## molybdenum silicide MoSi₂ in I4/mmm, F interstitial defect, another low site, F next to 1 Si and 2 Mo, 1.07 Å from the nearest ideal Si site
DFT-r2SCAN results
shortest F-Si distance: 1.71 Å
shortest F-Mo distance: 2.11 Å